r²SCANh run on Ni2Ge3O8 (#12) finished: band gap by r2SCANh = 3.78 eV, excess of the least direct gap over the band gap by r2SCANh = 0.00 eV
r²SCANh run on aluminum vanadium oxide (AlVO3) (#148) finished: band gap by r2SCANh = 1.52 eV